Simulation summary

| formula | symmetry | system | functional | result |
|---|---|---|---|---|
| KFr<sub>3</sub>Br<sub>4</sub> | Cmmm | uniaxial [010] strain of +3% | HSE | largest K–ligand distance in the first coordination shell 3.621 Å; mean ε<sub>trans</sub> -0.404 % |
| K4Au2PBi | Amm2 | - | HSE | largest K–ligand distance in the first coordination shell 4.194 Å |
| KC2N2I | C2/m | +1% uniaxial strain along [010] | r²SCAN | largest K–ligand distance in the first coordination shell 2.916 Å |
| K<sub>3</sub>AsP<sub>2</sub> | C2/c | uniaxial [100] strain of +1.6% | GGA-PBEsol | largest K–ligand distance in the first coordination shell 3.680 Å; mean ε<sub>trans</sub> -0.750 % |
| ordered KLi<sub>2</sub>Sb<sub>0.5</sub>As<sub>0.5</sub> | Pmm2 | +2.25% isotropic strain within the (001) plane | r²SCAN | largest K–ligand distance in the first coordination shell 3.826 Å; lattice strain Δd/d<sub>0</sub> of the (001) planes -1.675 % |